Computed values

rev-vdW-DF2 predicts that the band of the antisymmetric deformation of CH3 bonded to N (8 modes per cell) at the reacting site after the step O-SiMe3* + ZrCp(NMe2)3 → O-Zr(C5H5)(NMe2)2* + SiMe3(NMe2) (earlier: SiMe3(NMe2) binds at O-H and loses NMe2 as HNMe2) on hydroxylated (101) face of α-cristobalite SiO₂ with 4.9 OH nm⁻² present as single silanols (1.6 nm² surface cell) (remark: not checked against measurements; the product may have lower forms) has an IR band intensity per simulation cell (electric field along the surface normal) of 16 km/mol.